HSE06 predicts that a (101̄0) slab of hexagonal YRu₂ (P6₃/mmc, #194) (thickness t = 13.5 Å) has a DOS within ~0.2 eV of E_F of 0.679 states/eV per atom. PBEsol predicts that a (112̄0) slab of hexagonal Zr₄SnPN₂ (P6̄m2, #187) (thickness t = 6.7 Å) has a DOS within ~0.2 eV of E_F of 0.560 states/eV per atom. HSE06 gives a (100) slab of tetragonal TiFe₂Al₅ (I4/mmm, #139) (thickness t = 7.8 Å) a DOS within ~0.2 eV of E_F of 0.291 states/eV per atom, a near-E_F spin polarization of -3.87 % and a highest spin magnetic moment among all atomic sites of 2.879 μ_B. vdW-DF-C09 gives the (10-10) surface of LaAg3Zn2 (P63/mmc) (11.8 Å film) a DOS within ~0.2 eV of E_F of 0.482 states/eV per atom. r2SCAN predicts that a (112̄0) slab of trigonal HfNi₂As₂ (P3̄m1, #164) (thickness t = 5.9 Å) has a DOS within ~0.2 eV of E_F of 0.604 states/eV per atom. r2SCAN predicts that tetragonal cesium superoxide has a DOS within ~0.2 eV of E_F of 2.309 states/eV per atom and a Fermi velocity averaged over the Fermi surface of 0.929 10⁵ m/s. HSE03 predicts that FePtCu2 (I-4m2) has a DOS within ~0.2 eV of E_F of 0.230 states/eV per atom, a near-E_F spin polarization of -10.76 % and a highest spin magnetic moment among all atomic sites of 3.485 μ_B. HSE06 gives a (010) slab of monoclinic Ca₂Pd₂Bi (C2/c, #15) (thickness t = 11.3 Å) a DOS within ~0.2 eV of E_F of 0.292 states/eV per atom. PBEsol+SOC gives a (010) slab of monoclinic CeY₃S₆ (P2₁/m, #11) (thickness t = 3.9 Å) a DOS within ~0.2 eV of E_F of 0.824 states/eV per atom, a highest spin magnetic moment among all atomic sites of 0.846 μ_B and a largest magnitude of the atomic orbital moment μ_L of 0.841 μ_B. PBEsol predicts that the (11-20) surface of NaSmSe2 (R-3m) (6.3 Å film) has a DOS within ~0.2 eV of E_F of 2.286 states/eV per atom, a near-E_F spin polarization of 98.27 % and a highest spin magnetic moment among all atomic sites of 5.432 μ_B. r2SCAN predicts that Ba2AuN2 (C2/c) has a DOS within ~0.2 eV of E_F of 0.588 states/eV per atom. r2SCAN+D3(BJ)+SOC gives a (010) slab of monoclinic BaPtAuBiSb (P2₁/m, #11) (thickness t = 4.8 Å) a DOS within ~0.2 eV of E_F of 0.460 states/eV per atom.